CaPd3S4 (calcium palladium sulfide) (Pm-3n), N replacing S, sublattice concentration 1/16 by CAM-B3LYP → net spin moment of the cell 1 μB, largest spin moment on one atom 0.777 μB
Np1 O1 Se1 (P4/nmm), neutral Se vacancy, calculated in a cell of 24 atoms by PBEsol+U+D3(BJ) → net spin moment of the cell 26 μB, largest spin moment on one atom 3.206 μB
I2 O2 Sr2 Zn1 (C2/m), S replacing I, sublattice concentration 1/12 by N12 → net spin moment of the cell 1.002 μB, largest spin moment on one atom 0.402 μB
1T-PtSe2 (P-3m1), V substituting for Pt, 1 in 9 by HISS → net spin moment of the cell 1.979 μB, largest spin moment on one atom 1.902 μB
KTaO3 (potassium tantalum oxide) (C2/m), Ti replacing Ta (5-fold site), Ti doping level: 12.5% by DFT (PBEsol) → net spin moment of the cell 1 μB, largest spin moment on one atom 0.164 μB
stannite Cu2CdGeSe4, Cl replacing Se, sublattice concentration 1/16 by DFT (PBEsol) (remark: doubtful: the moment doesn't fit the electron count, so bands are partly filled on this k-mesh) → net spin moment of the cell 0.655 μB, largest spin moment on one atom 0.107 μB
2H-SiC, Ir replacing Si, Ir doping level: 2.78% by LMBJ (remark: doubtful) → net spin moment of the cell 1 μB, largest spin moment on one atom 0.418 μB
O3 Se1 Zn1 (Pnma), P replacing O (1-fold site), P doping level: 4.17% by BEEF-vdW → net spin moment of the cell 1 μB, largest spin moment on one atom 0.350 μB